Simulation summary

solid hydrogen peroxide (HO) (No. 92), at a pressure of 2 GPa / r²SCAN+D3(BJ) (remark: without LO-TO splitting) / ω_max(Γ) 3315 cm⁻¹
ordered MgNi2As1.5P0.5 (No. 38) / PBEsol / average nearest-neighbor distance around As (CN = 5) 2.350 angstrom
ZnTl2SnSb4 (No. 121) / PBEsol / C33 58.36 GPa / C44 24.97 GPa / Poisson's ratio (Voigt–Reuss–Hill average) 0.302 / longitudinal wave velocity of the polycrystalline aggregate 3.158 km/s / shear sound speed (polycrystalline) 1.681 km/s / Debye temperature from elastic constants 173.0 K
MgZn2O3 (No. 119), (001) plane strained biaxially by -2% / HSE06+BSE / index of refraction n at a wavelength of 589 nm accounting for electron-hole attraction 2.066
Sr2Ca2P2S (No. 139) / PBEsol / average electron effective mass 0.33 m_0
cotunnite-type SnCl2 (Pnma) / LDA (VWN) / calculated energy gap 2.96 eV; vs observed: band gap = 3.9 eV
BeCdSe2 (No. 115), (001) plane strained biaxially by +0.5% / r²SCAN / volume per atom 22.6 Å^3/atom
SrPt3Zn2 (No. 191) / HSE06 / calculated energy gap 0.00 eV
CoRu3Sn8 (No. 89) / MACE-MPA-0 (machine-learned potential) / C44 35.56 GPa / Poisson's ratio (Voigt–Reuss–Hill average) 0.310 / longitudinal wave velocity of the polycrystalline aggregate 4.453 km/s / shear sound speed (polycrystalline) 2.335 km/s / Debye temperature from elastic constants 288.6 K
ordered Sc0.4Ga0.6N (No. 44) / HSE06 / E_f -0.98 eV/atom
Ca4AgAs (No. 10) / SOGGA (remark: doubtful: it includes the strain energy of another functional's geometry) / E_f -0.39 eV/atom
MgB2GeO6 (R-3) / HLE16 (remark: doubtful) / average electron effective mass 1.34 m_0
MgHgBeS3 (No. 44), (001) plane strained biaxially by -1.5% / HSE06 / length of lattice vector a 3.739 angstrom / b lattice parameter 3.761 angstrom / c-axis length 17.29 angstrom / calculated density 4.510 g/cm3 / mean nearest-neighbour distance 2.308 angstrom / minimum distance from Hg to its nearest neighbors 2.525 angstrom
CsCl-type rhodium aluminide, (110) plane strained biaxially by -3% / r²SCAN / frequency of the lowest Γ-point optical mode (negative values denote imaginary frequencies) 273.8 cm⁻¹
IrPtNiSi3 (R3m), on the lattice of CoPtNiSi3 / PET-OMat-S (machine-learned potential) / frequency of the lowest Γ-point optical mode (negative values denote imaginary frequencies) 98.50 cm⁻¹
MnFeZnAl3 (No. 139), lattice parameters set to MnFeAgAl3 values / HSE06 / net magnetization 0.96 μB/atom